First-principles data

When InTh₂ (I4/mcm) is calculated with DFT-r2SCAN, the crystallographic density Dx is 10.39 g/cm^3, the energy relative to competing phases is 8 meV atom⁻¹, the crystal binding energy relative to isolated atoms is 5.04 eV atom⁻¹ and the density of states at the Fermi level is 0.81 per eV per atom.

We ran DFT-r2SCAN on SrMgIn3 (I-4m2) and found that its solar absorptivity of a planar surface is 42 %, its plasmonic figure of merit −ε′/ε″ at 555 nm is 0.13, its reflectance (555 nm) is 58 %, its visible light transmission (VLT) at 10 nm film thickness is 18 %, its reflectance difference between polarizations at 555 nm is 6 points and its intermediate-to-maximum principal plasma frequency ratio is 1.

When AlPdHf₄ (I422) is calculated with r2SCAN+rVV10, the crystallographic density Dx is 11.97 g/cm^3, the energy relative to competing phases is 71 meV atom⁻¹, the crystal binding energy relative to isolated atoms is 6.18 eV atom⁻¹ and the density of states at the Fermi level is 0.93 per eV per atom.

When Ca3Zn4Ga7 (Immm) is calculated with DFT-PBEsol, the PBEsol orientation-averaged coefficient of linear thermal expansion α at 300 K in the full quasiharmonic approximation is 25.4 10⁻⁶/K, the fraction of the positive thermal expansion canceled by negative-Grüneisen modes at 300 K (PBEsol) is 0.0 % and the mean linear CTE mismatch vs 21 × 10⁻⁶/K at 300 K (PBEsol) is 1.2 10⁻⁶/K.

When Cs₂P₂Se₆ (Immm) is calculated with r2SCAN+rVV10, the atomic volume is 32.2 A^3/atom.

When NbTaN₂Cl₂ (P2₁/m) is calculated with r2SCAN+rVV10, the spectral width of the hyperbolic region is 0.63 eV, the chroma C* is 1, the CIELAB L* is 61, the color coordinate a* is -1, the b* value is -1 and the solar absorptivity of a planar surface is 71 %.

When DyBiO3 (R3c) is calculated with DFT-r2SCAN (remark: 4f moments left out), the net spin moment is 0.00 μB per atom.

When KB₅C (Pm) is calculated with DFT-r2SCAN, the static dielectric constant κ is 6.8.